Simulation summary

r²SCAN + one-dimensional multiphonon theory with HSE06 coupling predicts that the V_Zn-Al_Zn associate in ZnGaInO4 (P2/m) (cation-ordered cell, M = 1 μB at charge +2, M = 0 μB at charge +1) (remark: one charge is never the lowest (negative U); from an extrapolated curve; such values missed their lab check badly, and real capture can be far faster) has a direct multiphonon capture cross-section at 300 K (hole capture at charge +1) of 1.8e-22 cm². ωB97X-D3(BJ) gives gaseous Ru(OC6H5)(acac)(CO)2 (acac: acetylacetonate) a dipole moment of 3.91 D. DFT (LDA) predicts that Mn on the Si site at the (111) twin boundary in MnP-type NiSi (areal solute density 0.88 atoms/nm²) (remark: the solute's site lies off the boundary plane) has a magnetic moment of the Mn solute of 3.40 μB. PBEsol on r²SCAN+rVV10 geometries gives a short-circuited CoSi2(001)/Hf0.5Zr0.5O2(001)/CoSi2(001) capacitor with a ferroelectric Pca2_1 film and Si-terminated electrodes (8 cation planes thick, ordered alloy, fluorite-type CoSi2 strained to fit the film, abrupt single-domain model, polarization counted from cubic fluorite, with 1/2 F added for each outermost cation at its top interface, polarized toward the top interface) (remark: not checked against measurements; the electrode is strained by up to 5.1%) a shift of the top interface's electron barrier from the stoichiometric interface's of 0.00 eV. r²SCAN molecular dynamics gives the recoil ejection of H from the surface of Si(100)-(2×1) surface with all dimers doubly occupied by H (one per dimer atom) (50° off-normal (outward) kick at a random open azimuth on the outermost H atom, surface bond count 1 (H-Si), 1.18 nm² surface cell at 0 K) (remark: not checked against measurements) an outward kinetic energy left to the H once it has escaped (estimated after a recoil of 4.711 eV) of 0.07 eV, an outward kinetic energy left to the H once it has escaped (estimated after a recoil of 6.043 eV) of 0.54 eV and an outward kinetic energy left to the H once it has escaped (estimated after a recoil of 8.105 eV) of 1.32 eV. ωB97M-V//ωB97X-D3(BJ) gives gaseous Mo(CH3O)CpCl2 an energy of the singlet relative to the triplet of 17.6 kJ/mol. HSE06 on r²SCAN geometries gives Si-site Ga at a perfect (undissociated) screw dislocation in SiC (F-43m) (Burgers vector 1/2⟨110⟩, line along ⟨110⟩, core structure: glide set, reconstructed with a double period, one defect per 12.3 Å of line) (remark: not checked against measurements) a most stable charge state (at the core, Fermi level at mid-gap) of -1 e, a most stable charge state (in the bulk, Fermi level at mid-gap) of -1 e, a transition level above the bulk valence band (+1/-1, at the core) of 1.09 eV and a transition level above the bulk valence band (0/-1, in the bulk) of 0.25 eV. r²SCAN+rVV10 predicts that a shorted capacitor of polar (Pca21) Hf0.5Zr0.5O2 (001) between O-ended IrO2(100) electrodes (8 cation planes thick, ordered alloy, rutile IrO2 strained to fit the film, abrupt single-domain model, polarization counted from cubic fluorite, with 1/2 N added for each outermost cation at its top interface, polarized toward the top interface, at the interface that the polarization points away from) (remark: not checked against measurements; the film reconstructed here) has a distance from the film's outermost cations to the electrode's first plane of 1.77 Å, a buckling of the electrode's first plane of 0.40 Å, a Bader charge of the nearer half of the electrode of -0.41 e/nm², a mean Bader charge of the film's outermost O of -1.06 e and a greatest height of the film's O beyond its outermost cations of 1.56 Å. DFT (r2SCAN) gives an In atom (bonded to 5 O; to 6 O without the defect; 2.61 Å from the defect) at an O vacancy (charge 0; the missing O was bonded to 2 In and 2 Zn; nearest metals Zn at 2.1 Å, Zn at 2.2 Å, In at 2.3 Å, In at 2.6 Å and Zn at 3.3 Å) in In-Zn-O in the amorphous phase (In:Zn at. ratio 1:2) (remark: not checked against measurements; a learned potential made the glass; with the core hole its sign may differ) an initial-state In 1s binding-energy shift (relative to its element's mean in the defect-free film) of 0.00 eV and an initial-state In 1s binding-energy shift (relative to the same atom without the defect) of 0.33 eV. r²SCAN+rVV10 gives the band of the antisymmetric C-H stretch of CH3 bonded to N (the higher in wavenumber of 2 such; 11 modes per cell) at the reacting site after the step Hf(NMe2)4 → Hf(NMe2)3* + NMe2* on clean germanium (100) surface with p(2×2) dimer buckling (A_cell = 1.3 nm²) (remark: the product may have lower forms) a mean length of the stretching bonds of 1.095 Å and a Cartesian force constant between the bond's two atoms (along the bond) of 29.1 eV/Å². ωB97M-V/SMD//B3LYP-D4 gives the aqueous cleavage of the Si-Br bond of Si(SiH3)3-Br (a cluster model of silicon after a halogen's etch) by F⁻ (4 further explicit waters, etchant at 1 mol/L, associative path) (remark: this method missed its lab check) a Gibbs energy of the intermediate relative to the separated reactants (adduct, 25 °C) of -40.2 kJ/mol and a Gibbs energy of the product complex relative to the separated reactants (25 °C) of -45.5 kJ/mol. r²SCAN+rVV10 with HSE06 band edges gives Cu on Mg's site in Mg3CdTe4 (P-43m) (an ordered alloy) (remark: such peaks were too low in GaN; this method missed its lab check on levels) an emission peak if radiative (electron capture at charge 0) of 1.62 eV. LAK on r²SCAN geometries predicts that an H atom (neighbours In at 1.78 Å (which has 4 O), In at 2.12 Å (4 O), Zn at 2.19 Å (4 O); nearest O at 2.26 and 2.66 Å) at an O vacancy with one H 2.5 Å away (charge 0; as H on metal; the missing O was bonded to 1 In, 1 Ga and 2 Zn; the metals nearest to the vacant site are Ga at 1.8 Å, Zn at 2.1 Å, In at 2.4 Å, Zn at 2.5 Å and Ga at 3.3 Å) in a-InGaZnO (In:Ga:Zn = 1:1:4) (remark: a learned potential made the glass; this form is never the stable one in HSE06) has a net s spin on the atom (in its PAW sphere) of 0.010 electrons. HSE06 on r²SCAN geometries predicts that interstitial Cu at the Sb core of the 30° Shockley partial in AlSb (F-43m) (Burgers vector 1/6⟨112⟩, line along ⟨110⟩, glide plane (111), core structure: glide set, with its core atoms paired along the line, one defect per 17.5 Å of line) (remark: not checked against measurements; includes the potential of a charged line, which depends on the cell) has a transition level above the bulk valence band (+1/-1, at the core) of 0.31 eV. binary-encounter-Bethe (BEB) theory on G0W0 levels//ωB97X-D3(BJ) predicts that gaseous TaCl4(OCH2CF3) (name: tetrachloro(2,2,2-trifluoroethoxo)tantalum) (remark: not checked against measurements) has a total electron-impact ionization cross section at 100 eV of 25.6 Å², a total electron-impact ionization cross section at 200 eV of 21.0 Å², a total electron-impact ionization cross section at 500 eV of 12.7 Å² and a total electron-impact ionization cross section at 1000 eV of 7.80 Å². LC-ωPBE-D3(BJ)/SMD//B3LYP-D4 predicts that the aqueous oxidation of the Si-H bond of SiH(SiH3)2-H (a cluster model of silicon) by H2O2 (6 further explicit waters, etchant at 1 mol/L, multistep oxidation) (remark: this method missed its lab check) has a Gibbs energy of the reactant complex relative to the separated reactants (25 °C) of 28.9 kJ/mol, a Gibbs energy of the first transition state relative to the separated reactants (Si-O forms, 25 °C) of 109.8 kJ/mol, a Gibbs energy of the intermediate relative to the separated reactants (adduct, 25 °C) of 98.4 kJ/mol, a Gibbs energy of the second transition state relative to the separated reactants (H-O forms, Si-H breaks, O-O breaks and H transfer, 25 °C) of 168.7 kJ/mol and a Gibbs energy of the product complex relative to the separated reactants (25 °C) of -378.7 kJ/mol.